DFT-PBEsol predicts that a sheet of Zr2WTiSe8 has a work function of 5.09 eV. DFT-r2SCAN predicts that a sheet of ZrTe<sub>5</sub> has a work function of 4.46 eV. DFT-PBEsol gives a sheet of TaS2 (-2.4% biaxial strain in its plane) a work function of 5.87 eV. DFT (LDA) gives a sheet of NiSnO2Cl2 (+1.5% uniaxial strain along a shortest lattice vector) (remark: doubtful) a work function of 4.76 eV. MS2 gives a sheet of ZrHfAs<sub>2</sub>Br<sub>2</sub> a work function of 5.02 eV. HSEsol predicts that a sheet of SnHfSe<sub>4</sub> (+0.5% biaxial strain in its plane) has a work function of 6.31 eV. rSCAN gives a sheet of Mo2SeTe3 (+3% biaxial strain in its plane) (remark: doubtful) a work function of 4.74 eV. WC gives a sheet of FeBr<sub>2</sub> a work function of 5.06 eV. DFT-PBEsol gives a sheet of Zr2TaNbS4Se4 (remark: doubtful) a work function of 5.27 eV. DFT-PBEsol predicts that a nanosheet of Re2S3Se (in the unit cell of W2S3Se) (remark: doubtful: the cells may differ in a second way, such as a distortion that only some of them made, so their differences needn't come from the stated change) has a work function of 4.58 eV. DFT-PBEsol gives a sheet of TaAsCl (+3.2% uniaxial strain along a shortest lattice vector, other dimensions held) (remark: doubtful) a work function of 5.25 eV. DFT-r2SCAN gives a sheet of WReS4 a work function of 4.45 eV. DFT-PBEsol gives a sheet of W<sub>2</sub>NbS<sub>5</sub>Se (+1.5% uniaxial strain along a shortest lattice vector) (remark: doubtful) a work function of 5.81 eV. DFT-PBEsol predicts that a sheet of TiHfS<sub>2</sub>Se<sub>2</sub> (+1% uniaxial strain along a shortest lattice vector) (remark: doubtful) has a work function of 5.45 eV. DFT-r2SCAN predicts that a sheet of WTaS<sub>2</sub>Se<sub>2</sub> (+1.6% uniaxial strain in its plane, at right angles to a shortest lattice vector, other dimensions held) (remark: doubtful) has a work function of 5.74 eV. DFT (LDA) predicts that a sheet of TiSnS2Se2 (+1% biaxial strain in its plane) has a work function of 6.14 eV.